Simulation summary

Compound  Symmetry  System  Theory  Remark  Theoretical VBM–CBM gap [eV]
orthorhombic CrAsSe  Pca2₁, #29  uudd state  M06-SX  -  1.86
orthorhombic Cu₂PtNiAl₄  Pmmm, #47  -  DFT (LDA)  -  0.00
rhombohedral potassium niobate  -  -1% (10-10) biaxial strain  GW (G0W0 from LDA)  -  3.27
orthorhombic TaCoNiAl₅  Pmm2, #25  -  DFT-HSE06  -  0.00
CaYSeS  P4mm  -  optB88-vdW  -  0.00
CaRh3Ge2  P6/mmm  -3% uniaxial strain along [0001]  rSCAN  -  0.00
YSeF  C2/m  -  HSE06+D3(BJ)  -  3.35
tetragonal Zn₃BeN₂O  P4/mmm, #123  -  DFT-HSE06  -  0.00
CuGaSTe  R3m  -  rev-vdW-DF2  -  0.00
triclinic Cu₂HgSiS₂TeSe  P1, #1  (001) in-plane biaxial strain of -4.5%, no out-of-plane cell relaxation  optPBE-vdW  -  0.55
Y3ZnGa2  I4/mmm  +3% biaxial strain in the (001) plane, other dimensions held  vdW-DF-cx  -  0.00
C10H12N2  P21/c  at 0.5 GPa  r2SCAN+rVV10  -  4.15
In3Ga5As8  R3m  R3m order with 38% unlike pairs  WC  -  0.00
triclinic C₅H₅BrNO₄Re  P-1, #2  at a pressure of 1 GPa  DFT (LDA)  -  2.82
monoclinic Sr₃Zn₄Si₂  C2/m, #12  +2.25% (001) biaxial strain  DFT-HSE06  -  0.00
tetragonal TaMo₂B₂  P4/mbm, #127  -  DFT-r2SCAN  -  0.00
BeMg3S2Se2  R3m  -2.25% biaxial strain in the (10-10) plane, other dimensions held  DFT-HSE06  -  3.68
tetragonal CaCu₄P₂  P4₂/mnm, #136  -  TPSS  -  0.00
rhombohedral Ga₄B₃As₇  R3m, #160  -2% (0001) biaxial strain  MS1  -  0.51
PtNiF2  R-3m  +1.2% biaxial strain in the (0001) plane  PBEsol+DMFT  -  0.00
trigonal ordered Hf₀.₈Zr₀.₂S₁.₂Se₀.₈  P3m1, #156  at a pressure of 0.5 GPa  HSE06+D3  -  1.23
monoclinic C₅H₁₀N₂O₆  P2₁, #4  at a pressure of 4 GPa  HSE06+D3(BJ)  doubtful: the cell isn't fully relaxed  6.54
tetragonal Sc₂Ni₉Ga  P4/mmm, #123  -  HSEsol  -  0.00
C4H10N2O4  Pccn  -2% biaxial strain in the (010) plane  HISS  -  7.97